DFT results

[SCAN] tetragonal sodium tetrahydroborate (NaBH4) in P4_2/nmc, #137 (remark: in the model cell's axes, which needn't be the real crystal's): elastic constant C11 = 47.8 GPa, elastic constant C12 = 10.4 GPa, elastic constant C13 = 13.1 GPa, elastic constant C33 = 52.7 GPa, elastic constant C44 = 8.9 GPa, elastic constant C66 = 9.0 GPa